substrate-free Hf0.5Zr0.5O2 film with a thickness of 5 cation layers, cut parallel to the (111) plane of the polar Pca21 crystal, clean slab, c as the polar axis, Hf layers alternating with Zr layers
functional: one-shot HSE06 on r2SCAN+rVV10 orbitals and geometries
remark: this method missed its lab check; the k-mesh can miss a band edge
ionization energy from the bulk VBM at the positive polar surface: 7.10 eV
E_vac − E_VBM(bulk) at the negative polar surface: 9.01 eV

a free-standing (011) film of 8 cation layers cut from non-polar orthorhombic (Pbcn) ZrO2, indexed on a 5.0 × 5.6 × 5.2 Å cell, with 3 H2O taken up on each face per 38 Å² cell
functional: r2SCAN+rVV10
remark: the same calculation in HSE06 missed its lab check; the Pbcn crystal isn't quite a minimum; sensitive to the arrangement of H; the k-mesh can miss a band edge
ionisation energy from the bulk band edge (face with the higher vacuum level): 6.88 eV
IP (bulk VBM, lower-vacuum-level side): 6.35 eV

vacuum-separated HfO2 (111) slab containing 5 cation layers and constructed from the monoclinic structure (space group P21/c), 1 NH3 adsorbed on each surface per 49 Å² cell
functional: one-shot HSE06 on r2SCAN+rVV10 orbitals and geometries
remark: this method missed its lab check; sensitive to the arrangement of H; the k-mesh can miss a band edge
E_vac − E_VBM(bulk) averaged over both surfaces: 6.87 eV

isolated TiO2(112) slab of 6 cation layers cleaved from bulk anatase (I41/amd), 1 HF adsorbed on each surface per 29 Å² cell
functional: HSE06 on r2SCAN+rVV10 geometries
remark: this method missed its lab check; sensitive to the arrangement of H; the k-mesh can miss a band edge
E_vac − E_VBM(bulk) averaged over both surfaces: 9.09 eV

free-standing Al2O3(001) (θ parent phase, C2/m, thickness of 6 cation layers), Miller indices referred to a 11.8 × 2.9 × 5.6 Å cell, 2×1 surface cell, 3 H2O adsorbed per 34 Å² cell on each surface
functional: one-shot HSE06 on r2SCAN+rVV10 orbitals and geometries
remark: not checked against measurements; some molecules are loosely bound and turn easily; sensitive to the arrangement of H; the k-mesh can miss a band edge
ionisation potential referenced to the higher of the two faces' vacuum levels: 8.28 eV
IP (surface with the lower vacuum level): 7.80 eV
χ (face with higher E_vac): 1.68 eV
electron affinity χ at the face with the lower vacuum level: 1.20 eV
calculated band gap (counting any surface states): 6.60 eV

(10-10) slab in vacuum with 5 cation layers cleaved from bulk wurtzite AlN (space group P6_3mc), unpassivated
functional: HSE06 on r2SCAN+rVV10 geometries
remark: not checked against measurements; the k-mesh can miss a band edge
energy from the valence band maximum to the vacuum level (average of both surfaces): 6.52 eV
EA (average of both surfaces): 2.21 eV
calculated band gap (counting any surface states): 4.31 eV

vacuum-separated HfO2 (-111) slab containing 6 cation layers and constructed from the monoclinic structure (space group P21/c), unpassivated, 44 Å² cell containing 2 Lu_Hf and 1 oxygen vacancy, dopants in the second cation layer from the surface
functional: one-shot HSE06 on r2SCAN+rVV10 orbitals and geometries
remark: not checked against measurements; the k-mesh can miss a band edge; 4f levels left out
dopant-side surface ionization potential: 7.10 eV
ionization energy at the surface far from the dopants: 7.27 eV
electron affinity Eea of the film face nearer the dopant atoms: 1.98 eV
EA (far face): 2.14 eV
calculated band gap (counting any surface states): 5.13 eV

substrate-free ZrO2 film with a thickness of 6 cation layers, cut parallel to the (100) plane of the polar Pca21 crystal, 1 Sr_Zr (2nd cation layer) + 1 V_O per 1×2 cell, cell area 51 Å², clean slab, polar axis ∥ [001]
functional: r2SCAN+rVV10
remark: not checked against measurements; includes a move of the O vacancy to the surface; the k-mesh can miss a band edge
dopant-side surface ionization potential: 7.38 eV
ionization energy at the surface far from the dopants: 7.58 eV
electron affinity Eea of the film face nearer the dopant atoms: 3.36 eV
EA (far face): 3.56 eV
calculated band gap (counting any surface states): 4.02 eV

a free-standing (11-20) film of 3 cation layers cut from wurtzite (P63mc) GaN, bare
functional: r2SCAN+rVV10
remark: the same calculation in HSE06 missed its lab check; the k-mesh can miss a band edge
E_vac − E_VBM(bulk) averaged over both surfaces: 5.86 eV

cubic ZnO (110) slab model (rock salt, Fm-3m, 10 cation layers, no substrate), unpassivated
functional: one-shot HSE06 on r2SCAN+rVV10 orbitals and geometries
remark: not checked against measurements; the k-mesh can miss a band edge
energy from the valence band maximum to the vacuum level (average of both surfaces): 6.29 eV
EA (average of both surfaces): 4.48 eV
calculated band gap (counting any surface states): 1.81 eV

cubic MgO (210) slab model (rock salt, Fm-3m, 9 cation layers, no substrate), unpassivated
functional: HSE06 on r2SCAN+rVV10 geometries
remark: not checked against measurements; the k-mesh can miss a band edge
energy from the valence band maximum to the vacuum level (average of both surfaces): 6.22 eV
EA (average of both surfaces): 1.61 eV
calculated band gap (counting any surface states): 4.61 eV

β-Ga2O3(-201) slab in vacuum (6 cation layers, bulk space group C2/m), Miller indices referred to a 12.2 × 3.0 × 5.8 Å cell, 2×1 surface cell, 1 H2O adsorbed per 45 Å² cell on each surface
functional: one-shot HSE06 on r2SCAN+rVV10 orbitals and geometries
remark: not checked against measurements; sensitive to the arrangement of H; the k-mesh can miss a band edge
energy from the valence band maximum to the vacuum level (average of both surfaces): 8.29 eV
EA (average of both surfaces): 4.20 eV
calculated band gap (counting any surface states): 4.09 eV